[r2SCAN+rVV10] In2HfSe3 (space group P21/m): average vibrational frequency of the indium atoms = 58 1/cm, average vibrational frequency of the hafnium atoms = 103 1/cm, average vibrational frequency of the selenium atoms = 138 1/cm
[r2SCAN+SOC] rhombohedral Ir2Se3 (space group R-3c) (remark: The undoped crystal's own electrons and holes change the coefficient by 10 μV/K or more up to 10¹⁸ per cm³ at 600 K and up to 10¹⁹ at 900 K, and the second set's often at heavier doping and lower temperature too. Those values hang on the gap, and on giving electrons and holes the same relaxation time. r2SCAN usually makes a gap too narrow. HSE06 gives these bands a gap of 1.07 eV): ni(300 K) = 8e+14 cm^-3, ni(600 K) = 6.4e+17 cm^-3, ni(900 K) = 9.7e+18 cm^-3
[r2SCAN+SOC] monoclinic SnTe2S6 (space group C2/m), electrons in the conduction band (remark: The undoped crystal's own electrons and holes change the coefficient by 10 μV/K or more up to 10¹⁹ per cm³ at 900 K, and the second set's often at heavier doping and lower temperature too. Those values hang on the gap, and on giving electrons and holes the same relaxation time. r2SCAN usually makes a gap too narrow. HSE06 gives these bands a gap of 1.13 eV): Seebeck coefficient at 600 K and a carrier concentration of 1e+18 cm⁻³ = -524 μV K⁻¹, Seebeck coefficient at 600 K and a carrier concentration of 1e+19 cm⁻³ = -332 μV K⁻¹, Seebeck coefficient at 600 K and a carrier concentration of 1e+20 cm⁻³ = -168 μV K⁻¹, Seebeck coefficient at 600 K and a carrier concentration of 1e+21 cm⁻³ = -71 μV K⁻¹
[HSE06+SOC] monoclinic Ca4Hf4O11 (space group Pm): ratio of electrical conductivity to relaxation time at 900 K without doping = 0.00043 ×10¹⁸ per Ω m s
[r²SCAN] orthorhombic Ba2PdH4 (space group Pnma): phonon cutoff frequency = 1343 1/cm, average phonon frequency ⟨ω⟩ = 467 1/cm, Debye temperature θD from the average phonon frequency = 895 K, maximum phonon gap = 583 1/cm, phonon zero-point energy EZP = 86.8 meV/atom, cV(298 K) = 0.307 kJ/(kg K)
[r2SCAN+rVV10] orthorhombic As2Se5 (space group Fdd2) (remark: has imaginary modes): min. phonon freq. (imag. as negative) = -9 1/cm, phonon cutoff frequency = 301 1/cm, highest Γ-point LO phonon wavenumber = 301 1/cm
[r²SCAN] cubic Ca3Ir4Si4 (space group I-43m): average vibrational frequency of the calcium atoms = 164 1/cm, average vibrational frequency of the iridium atoms = 130 1/cm, average vibrational frequency of the silicon atoms = 331 1/cm
[r²SCAN] tetragonal Ta4NiP (space group P4/mcc): a-axis plasma energy = 2.6 eV, Drude plasma energy ħω_p in the c direction = 4.1 eV